{"formula": "YKSiSe4", "sg": "P212121", "xc": "r2SCAN+rVV10", "calculated density [g/cm^3]": 4.04, "signed distance to the hull of all other phases (positive above) [meV/atom]": 6, "atomization energy per atom [eV atom⁻¹]": 4.41}
{"formula": "Pt5LuP", "sg": "P4/mmm", "xc": "r²SCAN", "calculated density [g/cm^3]": 17.48, "signed distance to the hull of all other phases (positive above) [meV/atom]": -63, "atomization energy per atom [eV atom⁻¹]": 6.07, "N(EF) [per eV per atom]": 0.19}